First-principles data

Formula & Symmetry & Functional & Volume per atom [Å^3/atom] \\
\hline
InGeSe3 & R-3 & HSE06 & 28.4 \\